First-principles data

Compound	Symmetry	Case	Functional	Result
Bi4 Cl1 I3 O4	Amm2	-	Boltzmann equation in r2SCAN+rVV10	r2SCAN BTE coherent share of κ_lat at 300 K 11.00 %; ratio of the largest to the smallest principal lattice thermal conductivity at 300 K in r2SCAN with van der Waals interactions 7.8; smallest eigenvalue of the κL tensor at 300 K (r2SCAN-BTE) 0.37 W/(m K); mean phonon Γ/ω (r2SCAN+vdW, 300 K) 4.4 %; κl,avg (300 K, phonon BTE, r2SCAN) 1.91 W/(m K)
Ir8 Nb1 Sb8 Sc4 V3	P-4	gap: G0W0, wavelength: 365, period: 100, width: 30, height: 150	Meep, on r2SCAN with the gap of G0W0@r2SCAN	WGP ER (λ = 365 nm) 43.8 dB; WGP transmittance at 365 nm 61 %
Mo1 Nb2 O1 Zr3	Fd-3m	-	DFT-PBEsol	average volume per atom 17.0 Å³ per atom
Hg2 In2 Se5	C2	-	r2SCAN+rVV10	net magnetization 0.00 μB per atom
As8 Hg1 Mg11	I41	temperature: 300	Boltzmann equation in r2SCAN+rVV10	κl,avg (300 K, phonon BTE, r2SCAN) 0.99 W/(m K); smallest eigenvalue of the κL tensor at 300 K (r2SCAN-BTE) 0.91 W/(m K); ratio of largest to smallest principal lattice thermal conductivity at 300 K from the phonon Boltzmann equation at the r²SCAN level 1.14; mean phonon Γ/ω (r2SCAN+vdW, 300 K) 2.1 %; coherence fraction κC/(κP + κC) at 300 K in vdW-corrected r2SCAN 34 %
Rb4ZnGa12Sb4P6	I-43m	temperature: 600, bands: hse06, carriers: electrons, doping: 19	AMSET without the carriers' screening of phonons (r2SCAN's bands fitted to HSE06's, with spin-orbit coupling)	AMSET thermopower at n = 10¹⁹ cm⁻³ and T = 600 K -369 uV/K; maximum n-type power factor at 600 K (AMSET) 48.2 μW/(cm K²); maximum n-type power factor along the best axis at 600 K (AMSET) 48.2 μW/(cm K²); n-type power factor anisotropy at 600 K (AMSET, best-axis peak over worst-axis value at the same doping) 1.0; zT_max (n-type, 600 K, assumed κ_lat) 1.51
Ir1 Rh3 Sc4	Im-3m	-	DFT (r2SCAN)	calculated density 8.54 g/cm^3; energy relative to competing phases 2 meV per atom; E_coh 6.04 eV/atom; N(EF) 0.26 per eV per atom
Re1 Ti1 W2	F-43m	-	DFT (r2SCAN)	calculated density 16.20 g/cm^3; energy relative to competing phases 36 meV per atom; E_coh 7.28 eV/atom; N(EF) 0.43 per eV per atom